Simulation summary

Compound & Symmetry & System & Method & Remark & Result & measured \\
\hline
PtTiSe2Te2 & Pm & - & rev-vdW-DF2 & - & average DOS within approximately ±0.2 eV of the Fermi level 0.233 states/eV per atom & - \\
TaZrN2(10-10) & P-3m1 & thickness t = 5.2 Å & optB88-vdW & - & average DOS within approximately ±0.2 eV of the Fermi level 0.707 states/eV per atom & - \\
CaCuP & P63/mmc & - & DFT (r2SCAN) & - & average DOS within approximately ±0.2 eV of the Fermi level 0.099 states/eV per atom & - \\
Sn2CuAu(010) & Imm2 & thickness t = 10.7 Å & DFT (r2SCAN) & - & average DOS within approximately ±0.2 eV of the Fermi level 0.494 states/eV per atom & - \\
Pt2GeSi & Pmc21 & - & DFT (r2SCAN) & - & average DOS within approximately ±0.2 eV of the Fermi level 0.223 states/eV per atom & - \\
NbTaP2(010) & Pmm2 & thickness t = 14.9 Å & DFT (r2SCAN) & - & average DOS within approximately ±0.2 eV of the Fermi level 0.347 states/eV per atom & - \\
B20 NiSi & P213 & (001) surface, 6.7 Å film & DFT (PBE) & - & average DOS within approximately ±0.2 eV of the Fermi level 0.372 states/eV per atom & - \\
Pt2LaSi2(110) & P4/nmm & thickness t = 4.3 Å & DFT (PBEsol) & - & average DOS within approximately ±0.2 eV of the Fermi level 0.717 states/eV per atom & - \\
Sb2InP3 & P-6m2 & - & DFT (PBEsol) & doubtful & average DOS within approximately ±0.2 eV of the Fermi level 0.348 states/eV per atom & - \\
rock salt YSb(001) & Fm-3m & thickness t = 15.5 Å & DFT (PBE) & - & average DOS within approximately ±0.2 eV of the Fermi level 0.121 states/eV per atom & - \\
alpha-Fe & - & - & DFT (PBEsol) & - & average DOS within approximately ±0.2 eV of the Fermi level 0.982 states/eV per atom; Fermi velocity averaged over the Fermi surface 3.920 10⁵ m/s; spin polarization near EF 45.81 %; max. atomic spin moment ms 2.169 Bohr magnetons & ordered moment = 2.18 μB (for Fe, net of 3d and 4s parts, neutron diffraction) \\
Pt2NiCuAl5 & P3m1 & (11-20) surface, 6.1 Å film & DFT (PBEsol) & - & average DOS within approximately ±0.2 eV of the Fermi level 0.520 states/eV per atom & - \\
Al2CuAg2(001) & Immm & thickness t = 20.4 Å & DFT (PBE) & doubtful & average DOS within approximately ±0.2 eV of the Fermi level 0.421 states/eV per atom & - \\
NbVC2(11-20) & P-6m2 & thickness t = 6.1 Å & DFT (PBEsol) & - & average DOS within approximately ±0.2 eV of the Fermi level 0.673 states/eV per atom & - \\
NiCoSi4 & R-3m & - & DFT (PBEsol) & - & average DOS within approximately ±0.2 eV of the Fermi level 0.187 states/eV per atom & - \\
NaBi & - & (110) film, about 14 Å thick ({100} on the underlying cubic axes), with Cd for the outermost Na & DFT (r2SCAN) & doubtful & average DOS within approximately ±0.2 eV of the Fermi level 0.428 states/eV per atom & - \\
PdHg & - & (110) film, about 11 Å thick, with Zn for the outermost Hg & DFT (PBE) & doubtful & average DOS within approximately ±0.2 eV of the Fermi level 0.350 states/eV per atom & - \\
Ru2VTa(110) & P4/mmm & thickness t = 4.1 Å & DFT (PBE) & - & average DOS within approximately ±0.2 eV of the Fermi level 1.260 states/eV per atom & - \\
YPb3 & Pm-3m & (111) surface, 14.1 Å film & DFT (PBE) & - & average DOS within approximately ±0.2 eV of the Fermi level 0.640 states/eV per atom & - \\
NiRuSi4(101) & P4/mmm & thickness t = 9.5 Å & DFT (PBE) & - & average DOS within approximately ±0.2 eV of the Fermi level 0.526 states/eV per atom & - \\
Au2AgSn & P-6m2 & - & PBE+D3(BJ) & - & average DOS within approximately ±0.2 eV of the Fermi level 0.447 states/eV per atom; Fermi velocity averaged over the Fermi surface 8.559 10⁵ m/s & - \\
CsCl-type AlNi(110) & - & thickness t = 12.2 Å & DFT (PBEsol) & - & average DOS within approximately ±0.2 eV of the Fermi level 0.444 states/eV per atom & - \\
TaZrC2(110) & P4/mmm & thickness t = 9.1 Å & DFT (PBE) & - & average DOS within approximately ±0.2 eV of the Fermi level 0.212 states/eV per atom & - \\
rock-salt ZrN & Fm-3m & (110) surface, 9.6 Å film & DFT (PBE) & - & average DOS within approximately ±0.2 eV of the Fermi level 0.355 states/eV per atom & - \\